Calculated properties

magnesium germanium arsenide (MgGeAs2) (I-42d) by r2SCAN meta-GGA -> heat of formation -0.37 eV/atom
CsP2H3O6 (P-1), neutral oxygen-site vacancy (site 2 of 6), 24-atom supercell, referenced to the pure elements by HSE06 hybrid DFT -> formation energy E_f 3.55 eV
Y2Pt3ZnGa4 (P-4m2), neutral Ga vacancy (site 3 of 3), 30-atom cell by r2SCAN meta-GGA -> average outward displacement of the defect's nearest neighbors -0.442 angstrom, largest host-atom relaxation distance 0.934 angstrom
Al4N2PAs (P3m1), carbon replacing arsenic, site fraction 1/4 by OFR2 (remark: doubtful: it includes the strain energy of another functional's geometry) -> substitution energy -0.59 eV
MnAu8Cu2 (C2/m), (001) surface, 12.1 Å film by AM05 -> average DOS within approximately ±0.2 eV of the Fermi level 0.335 states/eV per atom, spin polarization ratio near the Fermi energy -7.81 %, highest spin moment of any atom 3.968 μ_B
rock-salt ThC (Fm-3m), P substituting for C, 1 in 16 by SevenNet-0 (machine-learned potential) -> substitution energy -2.06 eV
K2GeF6 (P-3m1) by HSE06@PBE -> computed maximum bandgap in the neighbourhood of the Fermi energy 8.542 eV, computed energy gap between occupied and unoccupied states 8.542 eV
RhZrMg (Pnma), palladium replacing rhodium, site fraction 1/8 by BEEF-vdW (remark: doubtful: it includes the strain energy of another functional's geometry) -> substitution energy 0.23 eV